First-principles data

According to HSE06 with spin–orbit coupling, n-type conduction in GeSe4Sr2 (Ama2) has a thermoelectric power at 900 K and a carrier density of 1e+18 cm⁻³ of -536 μV/K, a thermoelectric power at 900 K and a carrier density of 1e+19 cm⁻³ of -339 μV/K, a thermoelectric power at 900 K and a carrier density of 1e+20 cm⁻³ of -158 μV/K and a thermoelectric power at 900 K and a carrier density of 1e+21 cm⁻³ of -40 μV/K.
At the r2SCAN with spin–orbit coupling level, holes in GeHfO4 (I41/amd) shows a thermoelectric power at 900 K and a carrier density of 1e+18 cm⁻³ of 860 μV/K, a thermoelectric power at 900 K and a carrier density of 1e+19 cm⁻³ of 662 μV/K, a thermoelectric power at 900 K and a carrier density of 1e+20 cm⁻³ of 464 μV/K and a thermoelectric power at 900 K and a carrier density of 1e+21 cm⁻³ of 269 μV/K.
According to HSE06 with spin–orbit coupling, holes in HgVO3 (P-1) has a thermoelectric power at 900 K and a carrier density of 1e+18 cm⁻³ of 694 μV/K, a thermoelectric power at 900 K and a carrier density of 1e+19 cm⁻³ of 495 μV/K, a thermoelectric power at 900 K and a carrier density of 1e+20 cm⁻³ of 297 μV/K and a thermoelectric power at 900 K and a carrier density of 1e+21 cm⁻³ of 108 μV/K.
According to HSE06 with spin–orbit coupling, holes in CdLi2Sn (F-43m) has a thermoelectric power at 900 K and a carrier density of 1e+18 cm⁻³ of 31 μV/K, a thermoelectric power at 900 K and a carrier density of 1e+19 cm⁻³ of 34 μV/K, a thermoelectric power at 900 K and a carrier density of 1e+20 cm⁻³ of 57 μV/K and a thermoelectric power at 900 K and a carrier density of 1e+21 cm⁻³ of 53 μV/K.